Crystal	Case	Method	Remark	Shortest Ga–Se interatomic distance for Ga with 4 neighbours [angstrom]	Longest Ga–Se contact around Ga in 4-fold coordination [angstrom]	Shortest Ga–Se interatomic distance for Ga with 6 neighbours [angstrom]	Longest Ga–Se contact around Ga in 6-fold coordination [angstrom]
Ga2Se3 monolayer (α-In2Se3 prototype)	-4% in-plane biaxial strain, relaxed starting from a polar phase, metal coordination number 4 in the lower sublayer and 6 in the upper	r2SCAN+rVV10	not checked against measurements	2.32	2.41	2.46	2.65